Calculated properties

compound & case & method & remark & electric quadrupole coupling constant C_Q of the O-17 nucleus [MHz] \\
\hline
a-InGaZnO$_{4}$ cooled at a rate of 3 × 10¹² K/s & O atom (bonded to 1 In, 1 Ga and 1 Zn; 3.86 Å from the defect) at interstitial H (charge -1; as a hydroxyl; nearest metals In at 2.3 Å, Ga at 2.5 Å, In at 2.5 Å, Ga at 2.8 Å and Zn at 3.0 Å) & LAK on r2SCAN geometries & such values missed their lab check; a learned potential made the glass; metals trap two of the electrons, and in HSE06 such forms are almost never as stable as charge +1 & 3.84 \\